{"compound": "antiparallel bilayer of H-WTe2 on GaS in AbbA CbC stacking", "system": "site order bottom to top, uppercase = anion, coherently strained layers", "method": "rev-vdW-DF2 with spin-orbit coupling", "remark": "not checked against measurements", "VBM at K relative to the vacuum level above [eV]": -4.666, "VBM weight on layer 1 from the bottom [%]": 0.00, "VBM weight on layer 2 from the bottom [%]": 100, "energy of the conduction band bottom at K with the top-side vacuum level set to zero [eV]": -3.965, "contribution of layer 1 from the bottom to the conduction band minimum [%]": 0.00, "contribution of layer 2 from the bottom to the conduction band minimum [%]": 100}
{"compound": "an SnS-type monolayer of Sn2SSe (Sn and S above, Sn and Se below)", "system": "relaxed from a polar start", "method": "LDA", "remark": "not checked against measurements", "absolute VBM position (referenced to the vacuum above) [eV]": -4.406, "CBM vs. vacuum (top surface) [eV]": -3.537}